DFT results

Formula; Space group; System; Method; Result
VTaO4; Cmmm; +1% biaxial strain in the (100) plane; PBE; "maximum first-shell V–neighbour separation r_max 2.088 Å; (100) out-of-plane strain -0.376 %"
tetragonal molybdenum monoboride; -; uniaxially strained by +2% along [110]; PET-MAD-S 1.6 (machine-learned potential); "energy relative to the unstrained structure 5.546 meV/atom; uniaxial stress σ (positive in tension) 8.505 GPa"
NaLaZr2O6; Imm2; -; PBEsol; energy difference ΔE with respect to the Cm phase -22.20 meV/atom
Y6InAlN8; C2/m; -; PBEsol; "lattice parameter a 21.68 Å; b-axis length 3.383 Å; unit-cell parameter c 5.842 Å; ρ 6.126 g/cm^3; average nearest-neighbor distance ⟨dNN⟩ 2.326 Å; ∠(a, c) of the conventional cell 94.87 deg"